Computed values

PBEsol+U predicts that La₅V₂O₁₂ (space group C2) (remark: signs depend on the cell's orientation) has a piezoelectric modulus d34 of 16.9 pC/N and a piezoelectric modulus d36 of -4.7 pC/N. r²SCAN predicts that Sr2YGaS5 (space group Cmc21) (remark: signs depend on the cell's orientation) has a piezoelectric modulus d15 of 3.0 pC/N, a piezoelectric modulus d24 of 0.1 pC/N, a piezoelectric modulus d31 of 0.5 pC/N, a piezoelectric modulus d32 of 6.8 pC/N and a piezoelectric modulus d33 of -5.5 pC/N. r2SCAN+rVV10 and r2SCAN predicts that Ga3AsSe3 (space group Cm) (remark: signs depend on the cell's orientation) has a piezoelectric modulus d11 of 0.9 pC/N, a piezoelectric modulus d12 of 0.9 pC/N, a piezoelectric modulus d13 of 0.1 pC/N, a piezoelectric modulus d15 of 3.7 pC/N, a piezoelectric modulus d24 of 4.0 pC/N and a piezoelectric modulus d26 of 5.6 pC/N. r²SCAN predicts that half-Heusler TiNiGe (space group F4̄3m) (remark: signs depend on the cell's orientation) has a piezoelectric modulus d14 of -1.1 pC/N. r²SCAN gives half-Heusler TiNiSn (space group F-43m) (remark: signs depend on the cell's orientation) a piezoelectric modulus d14 of -10.4 pC/N. r²SCAN gives Na₃P₃O₆N₃H₃·H₂O (space group C2) (remark: signs depend on the cell's orientation) a piezoelectric modulus d14 of -2.5 pC/N, a piezoelectric modulus d16 of 3.3 pC/N, a piezoelectric modulus d21 of -0.8 pC/N, a piezoelectric modulus d22 of 0.7 pC/N, a piezoelectric modulus d23 of 0.5 pC/N and a piezoelectric modulus d25 of -0.5 pC/N. r2SCAN and HSE06 predicts that BaCuTeO₆ (space group P312) (remark: signs depend on the cell's orientation) has a piezoelectric modulus d14 of -9.4 pC/N and a piezoelectric modulus d22 of -6.4 pC/N. r2SCAN+rVV10 and r2SCAN predicts that AgCd2InS4 (space group Cm) (remark: signs depend on the cell's orientation) has a piezoelectric modulus d11 of 2.9 pC/N, a piezoelectric modulus d12 of -4.7 pC/N, a piezoelectric modulus d13 of 0.6 pC/N, a piezoelectric modulus d15 of 20.5 pC/N, a piezoelectric modulus d24 of -7.5 pC/N and a piezoelectric modulus d26 of -13.6 pC/N. r2SCAN+rVV10 and r2SCAN gives Ga2Te2Se (space group Cc) (remark: signs depend on the cell's orientation) a piezoelectric modulus d31 of 0.2 pC/N, a piezoelectric modulus d32 of -1.0 pC/N, a piezoelectric modulus d33 of 3.3 pC/N and a piezoelectric modulus d35 of 1.4 pC/N. r²SCAN predicts that GaAl2N3 (space group Cm) (remark: signs depend on the cell's orientation) has a piezoelectric modulus d31 of -2.3 pC/N, a piezoelectric modulus d32 of 1.0 pC/N, a piezoelectric modulus d33 of 1.2 pC/N and a piezoelectric modulus d35 of 0.7 pC/N. r2SCAN+rVV10 and r2SCAN predicts that ZnGa₂Te₂S₂ (space group P1) (remark: signs depend on the cell's orientation) has a piezoelectric modulus d31 of 0.0 pC/N, a piezoelectric modulus d32 of -0.2 pC/N, a piezoelectric modulus d33 of 0.2 pC/N, a piezoelectric modulus d34 of 1.0 pC/N, a piezoelectric modulus d35 of 1.9 pC/N and a piezoelectric modulus d36 of -2.8 pC/N. r2SCAN+U and HSE06 predicts that Ba₃CaMo₂O₉ (space group C2) (remark: signs depend on the cell's orientation) has a piezoelectric modulus d34 of -8.4 pC/N and a piezoelectric modulus d36 of -1.0 pC/N.